crystal, space group, system, method, remark, result
In₂O₃ (Ia-3) doped on In sites at an atomic ratio Nb/(Nb + In) = 6.25% (1.9×10²¹ cm⁻³), -, "uncharged dopants in a regular array, each next to 6 oxygen atoms, r2SCAN lattice as before doping, point symmetry 2 at the dopant, SOC ignored", r2SCAN, "not checked against measurements; another form is close in energy, and other methods may prefer it", mean energy of the lowest majority-spin Nb d level in the conduction band (above the valence band edge) 3.43 eV; bottom of the lowest majority-spin Nb d level in the conduction band (above the valence band edge) 3.21 eV; top of the lowest majority-spin Nb d level in the conduction band (above the valence band edge) 3.81 eV; occupancy of the lowest majority-spin Nb d level in the conduction band 76 %; share on Nb of the lowest majority-spin Nb d level in the conduction band 65 %
MgO, -, "Sb replacing Mg, defect charge of +1", PBEsol (partly with r2SCAN force constants) + T-matrix, not checked against measurements; the defect's scattering is probably a little low; a weak resonance can come from the cell's size, phonon-scattering resonance frequency f_res 4.0 THz
"freestanding HfO₂ membrane with (111) faces and 5 cation layers, derived from the polar oIII polymorph (Pca2_1)", -, "polar axis ∥ c, double-sided HCl adsorption at 3 per 45 Å² per face", LDA on r2SCAN+rVV10 geometries, not checked against measurements; includes the effect of the field from its faces' net charge, "surface excess energy per unit area relative to the parent crystal and gaseous HCl at 0 K, averaged over both sides -0.147 J m-2; E − E_ref (ref.: bulk monoclinic P21/c with isolated HCl at 0 K) 7.5 meV per cation; ΔE_ads per HCl vs. the bare slab (exothermic if negative) -1.696 eV"
amorphous SiO₂ surface carrying 4.1 × 10¹⁴ OH/cm², -, "band of the N-C stretch of CH2 bonded to C and N (mixed with the rock of CH3 bonded to C; C-C stretch of CH3 bonded to C; one mode per cell) at the reacting site after the step O-H* + Hf(NEtMe)4 → O-Hf(NEtMe)3* + HNEtMe, slab model with a cell area of 1.5 nm²", r2SCAN+rVV10, "not checked against measurements; one small patch, and a learned potential made the glass; the product may have lower forms", out-of-plane IR intensity per cell 10 km/mol
initial intermediate in aqueous-phase In–P bond breaking by HCl in the InCl₂(H₂O)–PH₂ cluster model of InP, -, "3 further explicit waters, etchant at 1 mol/L, its parts already together, a path on which the metal first binds the new group; at this point: with the bond whole and a new group other than water on the metal", B3LYP-D4/C-PCM, -, internuclear distance of the scissile In–P bond to the leaving group 2.513 Å
TiN, Fm-3m, "Ar migration by the interstitial mechanism, at rest Ar takes a site of N and pushes that atom out", r2SCAN + harmonic transition-state theory, "not checked against measurements; the small cell strains the interstitial, raising its energy; the small cell strains the saddle, raising its energy; most of the impurity would be trapped at vacancies, so a measured diffusivity would be lower", "log10 diffusivity (m²/s, T = 100 °C) -28.8; log10 diffusivity (m²/s, T = 400 °C) -19.5; log10 diffusivity (m²/s, T = 800 °C) -15.2; diffusion activation energy Q (from the slope of the Arrhenius plot at 400 °C) 1.55 eV; log₁₀[D₀/(m² s⁻¹)] at 400 °C -7.9"
InGaZnO4, P2/m, "Al on Ga's site next to Zn on Ga's site, Ga and Zn ordered in rows, charge 0, spin 1/2, about Cs symmetry, nucleus: O with 1 Al at 1.84 Å and 2 Zn at 2.09 to 2.10 Å, with the most spin", HSE06, -, smallest-magnitude principal value of the ¹⁷O hyperfine tensor 64.4 MHz; ¹⁷O A-tensor eigenvalue of intermediate magnitude 65.8 MHz; principal component of A(¹⁷O) with the largest absolute value -288 MHz; core-polarisation term of the isotropic ¹⁷O HFCC 101 MHz
the reaction SiCl2I* → SiClI* + Cl* on Ru/Si-terminated CsCl-type RuSi(110), -, -, optB88-vdW//rev-vdW-DF2, not checked against measurements, energy of reaction with all species adsorbed separately 0.69 eV
gaseous CrH2, -, name: chromium dihydride, PBE0-D3(BJ)//ωB97X-D3(BJ), not checked against measurements, vertical IP 8.80 eV; adiabatic ionisation energy to the rearranged cation 6.42 eV; EA_vert 0.54 eV; EA_ad 1.31 eV; anion vertical electron detachment energy (VEDE) 1.78 eV
reaction N2H4* → 2 NH2* on Mo(110) precovered with 1.1 PhEt per nm², -, "1.75 nm² cell, PhEt: ethylbenzene", r2SCAN+rVV10//rev-vdW-DF2, the same calculation in rev-vdW-DF2 missed its lab check on clean surfaces' barriers; any barrier to entering the layer is left out, E_TS − E(gas-phase reactant) -1.26 eV
C₂H₄ on clean α-Al₂O₃(0001), -, associative (non-dissociative) adsorption at 0.73 nm⁻², RPBE-D3//r2SCAN+rVV10, -, "E_slab+ads − E_slab − E_ads,free -0.76 eV"
polar orthorhombic (space group No. 29) ZrO₂ co-substituted with Al (6.25% of cation sites) and Ga (6.25% of cation sites) plus compensating O-site vacancies (3.12% of O sites), -, "no applied stress, random alloy modelled by one Zr₂₈Al₂Ga₂O₆₂ SQS, single-domain, axis convention: 1 the longest axis, 3 parallel to P on the fluorite-referenced branch", HSE06, not checked against measurements; the polar phase is strongly distorted, "piezoelectric strain constant d33 -1.8 pm/V; piezoelectric strain constant d31 -2.4 pm/V; piezoelectric strain constant d32 -2.7 pm/V; piezoelectric strain constant d15 -4.1 pm/V; piezoelectric strain constant d24 11.2 pm/V; effective thin-film piezoelectric constant d33,f, clamped in plane, along c -3.22 pm/V"
amorphous oxide of In and Ga in the atomic ratio 2:1, -, "Ga atom (bonded to 4 O at 1.83 to 1.86 Å), melt-quench model no. 2, without defects", LAK on r2SCAN geometries, such values missed their lab check; a learned potential made the glass, nuclear quadrupole coupling constant C_Q of ⁷¹Ga -11.8 MHz
(111) face of silicon with one hydrogen atom chemisorbed on each outermost atom, -, "band of the antisymmetric deformation of CH3 bonded to N (mixed with the umbrella of CH3 bonded to N; the lower in wavenumber of 2 such; 3 modes per cell) at the reacting site after the step Si-H* + Hf(NEtMe)4 → Si-Hf(NEtMe)3* + HNEtMe, slab model with a cell area of 1.2 nm²", PBEsol, not checked against measurements; the product may have lower forms, out-of-plane IR intensity per cell 6.9 km/mol
ordered Hf₀.₅Zr₀.₅O₂, "Pc, #7", "missing Zr atom, polar orthorhombic phase, Hf and Zr in alternate (001) planes, charge -1, spin 1/2, about C1 symmetry, nucleus: O with 1 O at 1.32 Å and 1 Hf at 2.39 Å, part of the defect and with the most spin", r2SCAN on HSE06 geometries, the state is in doubt; in a test radical the isotropic part was over 25% off the all-electron value, isotropic hyperfine parameter a for ¹⁷O -82.1 MHz; ¹⁷O dipolar hyperfine coupling T (A∥ = a_iso + 2T) -100 MHz
P2 adspecies on the Al termination of CuAl₂(001) (theta phase), -, -, r2SCAN+rVV10//rev-vdW-DF2, "the same calculation in rev-vdW-DF2 missed its lab check; the surface itself rearranges; some starts fell apart, so it may be short-lived", formation energy w.r.t. PH₃(g) + H₂(g) -1.60 eV
AlN, -, "Pb replacing Al, atoms exchanged with reservoirs of the pure elements", HSE06, not checked against measurements, formation energy (E_F = E_g/2) 6.65 eV; defect charge state q (E_F at midgap) 1 e; E_form at the VBM (q = +1) 3.85 eV; E_form at the VBM (q = 0) 7.33 eV; E_form at the VBM (q = -1) 10.95 eV
Ru_5 cluster on uncovered β-Mo₂N(001), -, "most stable structure located, not reacted with the substrate", PBEsol, the same calculation in r2SCAN+rVV10 missed its lab check; rests on an intact structure that is metastable against reacting with the surface, energy gain per atom on clustering of isolated adatoms (positive if clustering is favorable) 0.42 eV; detachment energy of one atom to an isolated adatom 0.73 eV; energy required to break up into separate 3- and 2-atom clusters on the surface 1.36 eV
Al + Ga system (two neutral atoms in free space), -, "lowest-energy state found, with respect to the isolated atoms", scalar-relativistic r2SCAN, not checked against measurements, interaction energy at a separation of 1.8 Å 1.244 eV; interaction energy at a separation of 2 Å -0.635 eV; interaction energy at a separation of 2.2 Å -1.415 eV
surface decomposition of SiClI₃* to SiClI₂* + I* on the Si termination of TiSi₂(111) in the C54 phase, -, -, harmonic transition-state theory on optB88-vdW//rev-vdW-DF2, the same calculation in rev-vdW-DF2 missed its lab check on barriers, "log10 of the forward rate constant in s⁻¹ at 200 °C 11.4; log10 of the forward rate constant in s⁻¹ at 300 °C 11.7; log10 of the forward rate constant in s⁻¹ at 400 °C 11.9; common logarithm of the rate constant of the back reaction in s⁻¹ per site, at 300 °C and unit coverages 1.2; log10 of the reaction probability per gas-surface collision at 300 °C 0.0"
beta-Si₃N₄, -, "Ti replacing Si, charge -1, spin 1/2, about Cs symmetry, nucleus: Si with 4 N at 1.67 to 1.74 Å, 3.13 Å from the atom with the most spin", PBEsol on HSE06 geometries, -, N↑ − N↓ in the atom's Voronoi cell 0.004 electrons
amorphous In-Zn oxide (In:Zn = 1:3), -, "O atom (bonded to 2 In and 2 Zn at 1.97 to 2.25 Å), defect-free, quenched sample 2", r2SCAN, such values missed their lab check; a learned potential made the glass, ¹⁷O quadrupole coupling constant (C_Q) 2.01 MHz; EFG asymmetry parameter η 0.71
dangling bond of O3≡Si• type near the SiO₂/Si₀.₇₅Ge₀.₂₅(001) interface (Si₀.₇₅Ge₀.₂₅ strained to Si), -, "3.6 Å into the amorphous SiO2 from interface 2, total charge 0, reaction: Si-H → bare Si + H on a nearby anion", r2SCAN, one path at one site in one model; the same calculation in HSE06 missed its lab check, E_TS − E_IS 3.72 eV; reverse reaction barrier 1.15 eV; ΔE = E_final − E_initial 2.57 eV
second transition state for In–P bond cleavage in In(OH)₂(H₂O)-PH₂ (InP cluster model) by H₂SO₄ in aqueous solution, -, "3 further explicit waters, etchant at 1 mol/L, its parts already together, a path on which the metal first binds the new group; at this point: 2 H transfers", B3LYP-D4/C-PCM, -, internuclear distance of the scissile In–P bond to the leaving group 2.567 Å; imaginary frequency magnitude 1130 cm-1
gaseous SnH2(NMe2)⁻, -, "singlet, anion of: (dimethylamido)dihydridotin", ωB97X-D3(BJ), -, stockholder (Hirshfeld) charge on Sn -0.15 e; least positive Hirshfeld partial charge on a single terminal hydrogen at the tin center -0.19 e; most positive Hirshfeld partial charge on a single terminal H at the Sn centre -0.18 e; net Hirshfeld charge on the dimethylamide ligand -0.47 e
bare Cu(111) surface, -, "reaction Hf(NMe2)4 → Hf(NMe2)3* + NMe2* (Hf(NMe2)4 = tetrakis(dimethylamido)hafnium) at a full inhibitor layer of acetylacetone (enol) (bound by Hacac → C5H7O2* + ½ H2; 2.7 per nm²), less one molecule per cell,, 1.48 nm² periodic slab model", optB88-vdW//r2SCAN+rVV10, "not checked against measurements; the inhibitors move aside, over an unknown barrier", TS energy relative to separated reactants -0.04 eV; activation energy E_a referenced to the adsorbed state 1.16 eV; ΔE_rxn (separated reactants → adsorbed products) -0.05 eV
rutile TiO₂ with 2 In_Ti and 2 Li_i per 8-f.u. cell, -, "most stable configuration found, fully relaxed cell, C2 symmetry", DD-PBE0 on r2SCAN+rVV10 geometries, not checked against measurements, calculated E_gap 4.0 eV
an isolated pair of neutral He and Tc atoms, -, lowest electronic state found, scalar-relativistic r2SCAN, -, energy of the next electron configuration found above the lowest at 0.3 Å separation 0.86 eV; energy of the next electron configuration found above the lowest at 0.7 Å separation 0.97 eV; energy of the next electron configuration found above the lowest at 1.1 Å separation 0.81 eV; energy of the next electron configuration found above the lowest at 1.2 Å separation 0.65 eV; energy of the next electron configuration found above the lowest at 1.3 Å separation 0.51 eV; energy of the next electron configuration found above the lowest at 1.4 Å separation 0.40 eV
interstitial O in a stack of orthorhombic Hf0.5Zr0.5O2 between W(001) electrodes with 6.0 more O per nm², -, "located in the electrode at a distance of 3.0 Å from interface #1, areal concentration 7.5×10¹³ cm⁻²", r2SCAN, one site in one model, "O–W bond length, the shortest bond of the O atom 1.96 Å; q_B(O), the net Bader charge -1.31 e"
amorphous In-Ga-Zn oxide (In:Ga:Zn = 1:1:2), -, "O atom (bonded to 2 In and 2 Zn; 2.04 Å from the defect) at an O vacancy holding one H (charge -1; as H on metal; the missing O was bonded to 2 In and 2 Zn; nearest metals In at 1.7 Å, Zn at 1.9 Å, Zn at 2.0 Å, Zn at 2.6 Å and Zn at 3.3 Å)", LAK on r2SCAN geometries, "such values missed their lab check; a learned potential made the glass; it may ionize in a larger cell; metals trap two of the electrons, and in HSE06 such forms are almost never as stable as charge +1; includes a lasting rearrangement of the glass", ¹⁷O quadrupole coupling constant (C_Q) 1.68 MHz
bare W(110), -, "WCl5 adsorbed on a full inhibitor layer of bis(dimethylamino)dimethylsilane (bound by SiMe2(NMe2)2 → SiC4H12N* + C2H6N*; 1.3 per nm²), less one molecule per cell,, 1.48 nm² cell", r2SCAN+rVV10, -, nearest-neighbor distance from the molecule's Cl to surface W 2.45 Å; smallest adsorbate–substrate W–W separation 2.65 Å; W height of the precursor above the pristine layer's top heavy atom -1.5 Å; Bader charge of the adsorbate -1.90 e
diamond-structure Si (Fd-3m) in which B replaces 1.85% of the atoms (N_B = 9.2×10²⁰ cm⁻³), -, "neutral dopants on a regular lattice, r2SCAN cell of the dopant-free crystal, SOC off", r2SCAN, the same calculation in HSE06 missed its lab check, "calculated energy gap change due to doping, between the band edges of host character -0.016 eV"